Simulation summary

We ran GGA-PBEsol on a (11-20) slab of LiSn3BiTe5 (ca. 9 Å thick, in the ordered crystal's own setting, outermost Sn sites occupied by Pb) and found that its mean nearest-neighbour distance is 2.906 angstrom, its separation of the outermost nuclei along the surface normal is 7.032 angstrom and its distance from a substituted site to the nearest host atom in the film is 2.997 angstrom.
We ran TASK on a sheet of SnSe5 in C2/m (2 layers) and found that its E_vac − E_CBM is 4.83 eV.
When a sheet of TaSn3S4Se4 in Pm (1 layer) is calculated with N12 (remark: doubtful: it includes the strain energy of another functional's geometry), the ΔH_f is -0.47 eV/atom.
We ran GGA-PBEsol on Ti4Fe2Ir4Pd2Zn3Ga in No. 42 and found that its electronic density of states near the Fermi level (within about 0.4 eV) is 0.355 states/eV per atom and its ΔE_mix vs. P-4m2 Ti2FeIr2PdZn2 and P-4m2 Ti2FeIr2PdGa2 is -4.591 meV per atom.
When the (10-10) surface plane of cesium tin(IV) chloride (Cs2SnCl6) in No. 164 (12.5-Å-thick slab) is calculated with GGA-PBEsol, the E_vac − E_CBM is 3.59 eV.
We ran HSEsol on a sheet of SrO4Cl2 in Ccce (1 layer) and found that its computed VBM–CBM gap is 4.77 eV.
When a Zn_Pd center (site 1 of 2) in Pd3Au12In in No. 123 (1 of 6 replaced) is calculated with r²SCAN, the lattice constant a is 4.111 angstrom, the cell parameter along the c axis is 16.26 angstrom, the avg. dopant–NN distance (12 neighbors) is 2.862 angstrom and the change in cell volume per atom is -0.099 %.
We ran AM05 on a neutral V_Y center (next to 6 Sb) in Y4Sb3Bi in No. 221 (32-atom supercell, elemental reference states) (remark: doubtful: it includes the strain energy of another functional's geometry) and found that its E_f is 4.73 eV.
When RhSbO4 in No. 14 is calculated with r²SCAN, the ΔH_f is -1.30 eV/atom.
We ran HSE on the (100) surface plane of ScRu4Sn3 in No. 139 (11.2-Å-thick slab) and found that its computed VBM–CBM gap is 0.00 eV.
We ran GGA-PBEsol on a neutral Ag_Sr center in Sr2AgAuO4 in No. 12 (24-atom simulation cell) (remark: doubtful: the moment doesn't fit the electron count, so bands are partly filled on this k-mesh) and found that its computed widest band gap in the vicinity of the Fermi level is 1.398 eV and its computed energy gap between occupied and unoccupied states is 0.000 eV.
We ran HISS on ZrCrNi4 in F-43m (remark: not the ground state) and found that its electronic density of states near the Fermi level (within about 0.4 eV) is 0.376 states/eV per atom, its spin polarisation in the vicinity of the Fermi level is -7.01 % and its largest atomic spin magnetic moment is 3.985 μB.